Calculated properties

We ran PBEsol on the Sr<sub>Y</sub> defect in rhombohedral Ga<sub>3</sub>Pt<sub>3</sub>Y (R-3) (1 in 4) and found that its density of states N(E) averaged over approximately E<sub>F</sub> ± 0.4 eV is 0.255 states/eV per atom.

We ran LDA on S substituting for N (site 1 of 3) in In2NP (P3m1) (1 in 9) (remark: doubtful: it includes the strain energy of another functional's geometry) and found that its ΔE<sub>sub</sub> is -1.37 eV.

When TiAu3Zn2 (P4/mmm) is calculated with PBEsol+SOC, the density of states N(E) averaged over approximately E<sub>F</sub> ± 0.2 eV is 0.524 states/eV per atom, the highest spin moment of any atom is 0.569 μB and the maximum absolute m<sub>orb</sub> over all atomic sites is 0.016 μB.

We ran HSE06 on LiGeBiTe3 (P3m1) and found that its volume per atom is 28.6 Å³/atom.